Calculated properties

According to r2SCAN+SOC, Br replacing Te in hexagonal Zr6VTe2 (P-62m) (25% Br-doped) has a N(E) within ~0.4 eV of EF of 0.873 states/eV per atom.

At the DFT-PBEsol level, tetragonal ZrPd3Hg4 (I4/mmm) shows a N(E) within ~0.4 eV of EF of 0.821 states/eV per atom, a G_Hill of 24.80 GPa, a Young's modulus (Voigt–Reuss–Hill average) of 69.85 GPa, a highest Γ-point phonon frequency of the simulation cell of 200.2 cm-1, a Poisson's ratio (Voigt–Reuss–Hill average) of 0.408 and a polycrystalline longitudinal elastic wave velocity vl of 3.405 km s⁻¹.